First-principles data

the CsCl-type NiAl(110) / one sheet of h-BN / CsCl-type NiAl(110) junction (stack given bottom to top, 9:20:9 coincidence cells, strain up to 1.6%, sequential in-plane rotations 14° then 14° of the close-packed rows relative to the layer below, sheet referenced to its zigzag rows) was studied in r²SCAN+rVV10 (remark: the same calculation in r2SCAN missed its lab check; an idealized interface; a lower structure may exist), where its work of adhesion (between the h-BN and the upper NiAl) equals 0.38 J/m².
Within LAK on r²SCAN geometries, the nearest metal to an H on metal at an O vacancy holding two H (charge +2) in amorphous oxide with a metal composition of In:Ga:Zn = 1:1:2 (remark: such values missed their lab check; a learned potential made the glass; some sites include a lasting rearrangement of the glass) is found to have a mean absolute ⁶⁷Zn quadrupolar coupling constant C_Q over 4 sites where that atom is Zn of 27.5 MHz, a smallest absolute ⁶⁷Zn NQCC (C_Q) of 4 sites with Zn in that position of 19.4 MHz, a largest absolute ⁶⁷Zn quadrupole coupling constant C_Q among 4 sites occupied by Zn of 38.3 MHz and a 1σ width of the distribution of zinc-67 quadrupolar coupling (C_Q) magnitudes over 4 Zn sites of 8.0 MHz.
N incorporated on the O sublattice in sapphire (aluminium oxide) (charge +3, atom: O with 1 N at 1.49 Å and 3 Al at 1.86 to 2.17 Å, 1.5 Å from the defect) was studied in HSE06 ΔSCF on r²SCAN geometries (remark: such values missed their lab check), where its O 1s binding energy shift with respect to the pristine bulk equals 3.84 eV.
CaSi (space group Cmcm) (0.2 at.% excess Ca) was studied in RPBE + transition-state theory with r²SCAN vibrations (remark: the same calculation in r2SCAN missed its lab check on diffusion in compounds; a lower path may exist), where its activation energy for net-transport (not tracer) diffusion of Si along the a axis at 300 °C equals 2.20 eV, its log₁₀(Da / cm² s⁻¹) for net Si transport at 100 °C (non-tracer) equals -36.4, its log₁₀(Da / cm² s⁻¹) for net Si transport at 300 °C (non-tracer) equals -25.9 and its log₁₀(Da / cm² s⁻¹) for net Si transport at 400 °C (non-tracer) equals -23.0.
La incorporated on the In sublattice in indium gallium zinc oxide (space group R3m) (1 × 10²⁰ neutral defects per cm³, ordered configuration, averaged over crystal directions) was studied in PBEsol (partly with r²SCAN force constants) + T-matrix and Boltzmann transport (remark: the same calculation in r2SCAN missed its lab check; the real, disordered material conducts heat much less well), where its lattice thermal conductivity at room temperature with defect scattering from the mass difference only equals 23.0 W/mK and its LTC at room temperature with the defect modelled solely by changes in interatomic force constants equals 21.2 W/mK.
The removal of one surface atom as CF2(g) on clean C(100)-(2×1) surface of diamond, with symmetric dimers, after uptake of 19.8 F atoms/nm² (surface unit cell of 1.01 nm²) was studied in RPBE//r²SCAN+rVV10 (remark: not checked against measurements; a rebuilt layer, which a real surface needn't reach; an upper bound; r2SCAN+rVV10's magnetism here may be an artefact; this coverage is unstable against its neighbours, or a lower structure was missed), where its minimum removal energy over the sites sampled, any ligands coming from the surface equals 0.03 eV.
Within ωB97M-V with measured sublimation enthalpies, the reaction MoH2(EtCp)2(g) + 2 (CH3)2NNH2(g) → Mo(s) + 2 CH3NCH2(g) + 6 C2H4(g) + 2 HCN(g) (remark: this method missed its lab check) is found to have a ΔH(298 K) of reaction of 4.43 eV.
one I atom filling a single Al vacancy in the top atomic layer of the Al-terminated (100) facet of RuAl was studied in RPBE on rescaled rev-vdW-DF2 geometries (remark: the same calculation in rev-vdW-DF2 missed its lab check on pure metals; metastable, as the impurity lies lower away from the site), where its substitutional formation energy E_f (μ_I from gaseous HI minus 1/2 H2, μ_Al from bulk solid Al) equals 1.57 eV and its E_seg (vs. equivalent site 5.8 Å deep, negative when this site is preferred) equals -2.15 eV.
Within r2SCAN, an In atom (neighbours O at 2.08, 2.10, 2.12, 2.16 and 2.36 Å; H at 2.41 Å; nearest metal Ga at 3.06 Å; 2.41 Å from the defect) at interstitial H (charge 0; as H on metal; nearest metals Zn at 1.8 Å, Zn at 2.0 Å, In at 2.4 Å, Zn at 2.6 Å and In at 3.0 Å) in amorphous In-Ga-Zn oxide (In:Ga:Zn = 1:1:4) (remark: a learned potential made the glass; the structure isn't a minimum in HSE06; this method's Ga and In couplings were 30 to 70% too small in two measured radicals; the isotropic part lacks core polarization; this form is never the stable one in HSE06) is found to have an isotropic hyperfine interaction with the indium-115 nucleus of -56.0 MHz, a weakest principal hyperfine coupling to the indium-115 nucleus of -51.0 MHz, a principal value of A(¹¹⁵In) with the second-largest magnitude of -58.0 MHz and a ¹¹⁵In A-tensor principal value (largest by absolute value) of -59.0 MHz.
Within rev-vdW-DF2, an adlayer of tmm on Ru(10-11) (0.93 nm² cell, tmm: trimethylenemethane) (remark: a forced packing, past saturation) is found to have an average formation energy per adsorbate at a coverage of 5.4 nm⁻², relative to gas-phase CH4 and H2 of 3.90 eV.
missing oxygen atom in the amorphous Ga2O3 network (180-atom cell, configuration 5, Fermi energy at the conduction band edge, ½O2 reference) was studied in HISS (remark: a learned potential made the glass; not checked against measurements), where its E_form,min + E_mig (long-range), charge +2 equals 6.48 eV.
gaseous Nb(NtBu)Cl3 (name: (tert-butylimido)trichloroniobium) was studied in binary-encounter-Bethe (BEB) theory on Hartree-Fock orbitals with an ωB97M-V threshold (remark: not checked against measurements; Hartree-Fock's electronic state may differ from DFT's), where its electron-impact total ionization cross section (TICS) at 10 eV equals 0.0185 Å², its electron-impact total ionization cross section (TICS) at 12 eV equals 0.507 Å², its electron-impact total ionization cross section (TICS) at 15 eV equals 2.35 Å², its electron-impact total ionization cross section (TICS) at 20 eV equals 8.11 Å², its electron-impact total ionization cross section (TICS) at 30 eV equals 16.2 Å² and its electron-impact total ionization cross section (TICS) at 50 eV equals 23.1 Å².
The reaction N-H* + PH2(tBu) → N-PH(tBu)* + H2 (PH2(tBu) = (tert-butyl)phosphine) on amorphous Si3N4 surface with 4.3 NH2 nm⁻² and 4.3 NH nm⁻² (1.16 nm² surface unit cell) was studied in ωB97M-V//r²SCAN+rVV10 with a CCSD(T) cluster correction (remark: r2SCAN+rVV10 missed its lab check on barriers; its edge-sharing tetrahedra may be unusually reactive; one patch of a glass that a learned potential made; the slab has a lower form), where its apparent activation energy relative to the separated reactants equals 1.95 eV.
diffusion of the Al vacancy along the coincidence interface of RuAl(110) with Si-terminated 3C-SiC(111) (13:20 supercell match, relative rotation 16.1°, with the strain (0.8% and -1.3%) applied to SiC) was studied in RPBE (remark: the same calculation in r2SCAN missed its lab check; an idealized interface; not relaxed in its magnetic state), where its lowest-direction migration energy relative to bulk equals 0.01 eV and its migration barrier in the easiest direction minus the bulk's, plus the segregation energy equals -1.35 eV.
layered hexagonal AlN co-doped with 25 cat% Mg and 25 cat% Zr, held flat (fully relaxed, single Al24Mg12Zr12N48 SQS) was studied in r2SCAN (remark: not checked against measurements), where its lattice constant a equals 3.495 Å and its lattice constant c equals 4.365 Å.
N on O's site in rutile SnO2 (space group P42/mnm) (in its lowest form at each charge) was studied in HSE06 (remark: not checked against measurements), where its lowest eigenvalue of the elastic dipole tensor in charge state -1, with the Fermi level at the VBM (positive for lattice expansion) equals 2.8 eV, its middle of the three eigenvalues of the elastic dipole P, charge state q = -1, Fermi level pinned at the VBM, P > 0 for expansion equals 5.0 eV and its largest eigenvalue of the defect force-dipole tensor at charge -1, with the Fermi level at the valence band edge (positive when the defect expands the lattice) equals 6.0 eV.
the splitting of CH3NH2* into CH3* and NH2* on the NiSi2(111) surface with silicon as the outermost layer was studied in RPBE//rev-vdW-DF2 (remark: not checked against measurements), where its surface reaction energy ΔE, each adsorbate in its own cell equals -1.01 eV.
W((CH3)3CN)2 adsorbed on Si-terminated tetragonal WSi2(112) was studied in r²SCAN+rVV10//rev-vdW-DF2 (remark: the same calculation in rev-vdW-DF2 missed its lab check), where its formation energy relative to W(s), CH4(g), NH3(g) and H2(g) equals 4.73 eV.
A C atom (in C2H6N; bonded to 3 H and N; one of 2 alike) of the adsorbed product of the step SiMe3* → SiMe2* + Me* (earlier: SiMe3(NMe2) dissociates at its bond to NMe2) on bare Al(111) (coverage 0.91 per nm²) was studied in r²SCAN ΔSCF on r²SCAN+rVV10 geometries (remark: not checked against measurements; the product may have lower forms), where its C 1s core-electron binding energy shift (ΔCEBE) from C with 3 H and one N as bonded neighbours in an isolated DMATMS molecule, adsorbate-free work function added equals -1.31 eV, its initial-state shift ΔE_init(C 1s) relative to C bonded to 3 H and N in a free SiMe3(NMe2) molecule, corrected by adding the work function of the slab without adsorbate equals 0.88 eV and its C 1s binding energy shift due to final-state screening (reference: carbon attached to 3 H and one N in an isolated SiMe3(NMe2) molecule, after addition of the work function of the surface without adsorbate) equals -2.19 eV.
Within HSE06, H interstitial in amorphous In-Zn-O (In:Zn = 1:3) (153-atom cell, configuration 1, Fermi energy at the conduction band edge, ½H2 reference) (remark: a learned potential made the glass; not checked against measurements; the trap may ionise in a larger cell; includes a lasting rearrangement of the glass) is found to have an energy of formation at the most favourable site as a hydroxyl group with two neighbouring trapped electrons (charge -1) of -0.08 eV.
Within r2SCAN, Zn on Si's site in diamond cubic Si (space group Fd-3m) (net spin 1 μB at charge -1 and 0 μB at charge -2) (remark: the carrier changes its orbital on the way; this level is far from its measurements; such barriers missed their lab check, and real ones can be far lower) is found to have a classical barrier for electron capture at charge state -1 (configuration-coordinate diagram) of 0.13 eV, a Marcus barrier for conduction-band electron capture by the -1 charge state of 0.30 eV and a ΔEb for h⁺ capture (Marcus), initial charge state -2 of 0.76 eV.
SiH3Cl adsorbed on α-cristobalite SiO2(101) with 4.9 single silanols per nm² (coverage 0.61 per nm², intact) was studied in RPBE-D3//r²SCAN+rVV10 (remark: the same calculation in r2SCAN+rVV10 missed its lab check), where its adsorption energy (negative if bound) equals -0.31 eV.
the aqueous cleavage of the In-N bond of In(OH)2(H2O)-NHIn(OH)2(H2O) (a cluster model of InN) by acid hydrolysis with H3O⁺ (3 further explicit waters, etchant at 1 mol/L, hydrolysis) was studied in LC-ωPBE-D3(BJ)/SMD//B3LYP-D4 (remark: this method missed its lab check; includes the metal's uptake of water; the metal may hold too few waters; forms with a further bridge, which can be much lower, were left out), where its ΔG(separated reactants → reactant complex) at 25 °C equals -69.5 kJ mol⁻¹, its Gibbs energy of the transition state relative to the separated reactants (In-N breaks and 2 H transfers, 25 °C) equals 9.0 kJ/mol and its G(product complex) − G(separated reactants) at 25 °C equals -66.8 kJ mol⁻¹.
A self-supporting film (orientation (001), thickness 0.57 nm) of tantalum phosphide (space group I4_1md) (thickness: 4 atomic layers, surfaces: nonequivalent, top termination: Ta) was studied in RPBE on rescaled r²SCAN geometries (remark: functionals differ widely on its moments), where its max. site magnetic moment equals 0.60 μ_B, its minimum local magnetic moment (negative if antiparallel to the largest) equals -0.01 μ_B and its net total of the atom-resolved magnetic moments (4-atom cell) equals 0.68 μ_B.
Within r2SCAN, the C–vacancy complex (C_{N}–v_{N}) in wurtzite aluminum nitride (space group P6_3mc) (most stable configuration of each charge state) (remark: not checked against measurements) is found to have a lowest eigenvalue of the elastic dipole tensor in charge state +2, with the Fermi level at the VBM (positive for lattice expansion) of 10.8 eV, a middle of the three eigenvalues of the elastic dipole P, charge state q = +2, Fermi level pinned at the VBM, P > 0 for expansion of 11.2 eV and a largest eigenvalue of the defect force-dipole tensor at charge +2, with the Fermi level at the valence band edge (positive when the defect expands the lattice) of 22.9 eV.
Within rev-vdW-DF2, subsurface N_i in CuAl2(001) (θ phase, Al termination) (1.4 N atoms/nm², lowest-energy site 2.15–5 Å below the surface) is found to have a max. host atom displacement of 0.17 Å and an elastic strain energy stored in the host lattice of 0.28 eV.
the gas-phase reaction BiCl2(OiPr) → BiCl2 + OiPr was studied in r²SCAN-D4//PBE0-D3(BJ) (remark: not checked against measurements), where its enthalpy of bond dissociation at 298 K equals 249.0 kJ mol⁻¹.
the reaction cyclo[CCHCH(O)CHCHCH]* → CHCHCHCCHCHO* on Ir(111) was studied in harmonic transition-state theory on RPBE//rev-vdW-DF2, where its log10 of the forward rate constant in s⁻¹ at 200 °C equals 3.9, its log10 of the forward rate constant in s⁻¹ at 300 °C equals 5.6, its log10 of the forward rate constant in s⁻¹ at 400 °C equals 6.8 and its log₁₀ of the backward rate constant kb (s⁻¹) at 300 °C equals -0.6.
Within PW6B95-D3(BJ)//ωB97X-D3(BJ), the reactant complex of the gas-phase oxidative addition W(CO)5 + CH3OH → WH(CH3O)(CO)5 (singlet) (remark: not checked against measurements) is found to have an enthalpy relative to the separated reactants at 298 K of -96.2 kJ mol⁻¹.
Within ωB97X-D3(BJ), gaseous AlMe2(NEt2) (name: (diethylamido)dimethylaluminium) is found to have an E_ZPE of 5.757 eV.
I atom loss from gaseous SiHBrI2 to form SiHBrI was studied in ωB97M-V//ωB97X-D3(BJ) (remark: not checked against measurements), where its bond cleavage energy at 0 K equals 2.98 eV.
perovskite-phase LaAlO3 (monodomain epitaxial (111) film, misfit strain +2%, R-3c symmetry, a ≤ b ≤ c in pseudocubic notation, at 0 K and constant strain) was studied in r²SCAN+rVV10 with PBEsol's Born charges and ε∞ (remark: not checked against measurements), where its lowest eigenvalue of ε(0) equals 27.9, its middle eigenvalue of the static dielectric tensor equals 28.1 and its static relative permittivity εr (maximum principal value) equals 28.2.